vdW-DF2 run on LaTa3O9 (C2/m), N substituting for O (site 2 of 7), 1 in 18 finished: calculated largest spacing between adjacent energy levels near the Fermi level = 1.563 eV, calculated highest occupied to lowest unoccupied eigenvalue gap = 0.281 eV [experimental value: undoped LaTa3O9 (perovskite): band gap 3.87 eV]
DFT (PBEsol) run on CdZn4O5 (Cm), neutral Zn vacancy (site 2 of 4), 30-atom cell, from the pure elements finished: ΔE_f = 5.46 eV
DFT (PBEsol) run on GaAl2Li3O6 (C2/m, monoclinic) finished: average distance between Ga and its 6 nearest neighbours = 2.018 Å, average distance between Al and its 6 nearest neighbours = 1.969 Å
DFT (PBE) run on B1 indium(III) nitride, (001) surface plane, film thickness 9.4 Å finished: specific surface energy = 0.74 J m⁻²
rev-vdW-DF2 run on Ge3Si (P63mc, hexagonal) finished: calculated smallest direct gap = 0.207 eV
DFT (r2SCAN) run on wurtzite CuCl (P63mc), (10-10) surface, 9.9 Å film (remark: doubtful: the cells may differ in a second way, such as a distortion that only some of them made, so their differences needn't come from the stated change) finished: specific surface energy = -0.03 J m⁻²
PBEsol+D3(BJ) run on aluminum trichloride (C2/m, monoclinic), zinc-for-aluminum substitution (ZnAl), doped with 25% zinc and biaxially strained by -1.5% in the (001) plane (remark: doubtful: the moment doesn't fit the electron count, so bands are partly filled on this k-mesh) finished: calculated largest spacing between adjacent energy levels near the Fermi level = 4.706 eV, calculated highest occupied to lowest unoccupied eigenvalue gap = 0.000 eV
DFT (PBE) run on cristobalite-like GeSe2 (I-42d), (110) surface, 10.2 Å film finished: calculated smallest direct gap = 1.379 eV [experimental value: bulk GeSe2 (P21/c): band gap 2.5 eV (crystalline)]
DFT (r2SCAN) run on AlBN2 (P-4m2, tetragonal), neutral aluminum vacancy (VAl), -1.2% biaxial strain in the (001) plane, 64-atom supercell finished: total magnetic moment per cell = 1 μ_B, maximum local spin moment = 0.190 μ_B
DFT (PBE) run on In2Sc3N5 (C2/m, monoclinic) finished: lattice parameter along the a axis = 10.71 Å, unit cell dimension b = 3.266 Å, c lattice constant = 7.970 Å, ρ = 5.942 g/cm3, mean nearest-neighbor separation = 2.259 Å, β (conventional cell) = 119.4 degrees
PBE+D3(BJ) run on BAl2P2As (Imm2, orthorhombic), (100) surface plane, film thickness 5.5 Å (remark: doubtful: it includes the strain energy of another functional's geometry) finished: specific surface energy = 1.21 J m⁻²
DFT (PBEsol) run on GaAlAg2Se4 (I-4, tetragonal) finished: conduction-band effective mass = 0.09 m0
HSE06@PBE run on AlB3N2P2 (Cm), (010) surface, 7.6 Å film finished: calculated smallest direct gap = 1.908 eV
PBE+D3 run on Al2PAs (P-4m2, tetragonal), neutral interstitial oxygen atom (O_{i}), vs. pure elements, 32 atoms/cell (remark: doubtful: it includes the strain energy of another functional's geometry) finished: ΔE_f = -1.69 eV
rev-vdW-DF2 run on HfTiSi4 (F222), (110) surface, 4.3 Å film (remark: doubtful: it includes the strain energy of another functional's geometry) finished: specific surface energy = 2.07 J m⁻²
MACE-MPA-0 (machine-learned potential) run on Al5P3As2 (Imm2, orthorhombic), (010) surface plane, film thickness 9.8 Å finished: specific surface energy = 0.67 J m⁻²
DFT (PBEsol) run on Ga4ZnNi (C2/m, monoclinic), (100) surface plane, film thickness 10.0 Å finished: workfunction = 4.30 eV
DFT (PBE) run on t-hafnium dioxide finished: lattice parameter along the a axis = 3.593 Å, c lattice constant = 5.251 Å, ρ = 10.31 g/cm3, mean nearest-neighbor separation = 2.061 Å, separation of the closest pair of atoms = 2.061 Å [experimental value: HfO2 (tetragonal, P42/nmc): density 10.1 g/cm³]
PET-MAD-S 1.6+D3(BJ) (machine-learned potential) run on Sn3S5Se (Cm, monoclinic) finished: atomic volume = 23.4 Å3/atom
DFT-LDA run on rutile MoO2 (P42/mnm), (001) surface, 5.4 Å film (remark: doubtful) finished: mean nearest-neighbor separation = 1.873 Å, separation of the closest pair of atoms = 1.861 Å
DFT (PBE) run on CuPt-ordered In2PAs, (11-20) surface plane, film thickness 4.2 Å finished: electron affinity (EA) = 3.63 eV
HSE06@PBE run on cesium monoxide (R-3m, rhombohedral), (11-20) surface plane, film thickness 10.6 Å finished: electron affinity (EA) = 1.39 eV [experimental value: Cs2O (R-3m): electron affinity 0.6 eV (approximate)]
DFT (PBE) run on Ba2AlTaO6 (P4/mmm), Zn substituting for Al, 1 in 4 (remark: doubtful) finished: total magnetic moment per cell = 1 μ_B, maximum local spin moment = 0.145 μ_B
HSE06@PBE run on PtSnSSe3 (Pm, monoclinic), sheet, 2 ML (remark: doubtful: the k-points may have missed a band edge, or a crossing of bands) finished: electron affinity (EA) = 4.50 eV
SevenNet-0 (machine-learned potential) run on Ga3PAsSb (P3m1), (11-20) surface, 8.1 Å film finished: specific surface energy = 0.46 J m⁻²
DFT (r2SCAN) run on Sc2YN3 (C2/m, monoclinic), cadmium-for-scandium substitution (CdSc) (site 1 of 3), 1 out of 8 (remark: doubtful: it includes the strain energy of another functional's geometry) finished: energy of substitution = 6.26 eV
HSE06@PBE run on WSSe, neutral sulfur vacancy (VS) in a sheet, calculated in a cell of 36 atoms finished: calculated largest spacing between adjacent energy levels near the Fermi level = 1.762 eV, calculated highest occupied to lowest unoccupied eigenvalue gap = 1.762 eV
DFT (PBE) run on W2Ta (Fmmm, orthorhombic) finished: DOS within ~0.2 eV of E_F = 0.460 states/eV per atom, Fermi-surface average of v_F = 7.547 10⁵ m/s
DFT (PBEsol) run on silicon(IV) sulfide (Pa-3, cubic), (001) surface plane, film thickness 11.4 Å (remark: doubtful: the cells may differ in a second way, such as a distortion that only some of them made, so their differences needn't come from the stated change) finished: mean nearest-neighbor separation = 2.118 Å, distance between the top and bottom atomic planes of the slab = 13.03 Å, separation of the closest pair of atoms = 2.100 Å
rev-vdW-DF2 run on Al5Zn2 (C2/m, monoclinic), (001) surface plane, film thickness 8.3 Å finished: calculated band-gap energy = 0.00 eV
DFT (PBEsol) run on Pd5Ca (P6/mmm, hexagonal), silver-for-palladium substitution (AgPd) (8-fold site), 1 out of 30 finished: lattice parameter along the a axis = 5.255 Å, c lattice constant = 4.406 Å, average distance from the dopant site to its 8 nearest neighbors = 2.687 Å, relative change in mean atomic volume = 0.485 %
PBEsol+D3(BJ) run on magnesium tetrahydroaluminate (P-3m1, trigonal), sheet, 3 ML finished: energy of cleavage = 0.52 J m⁻²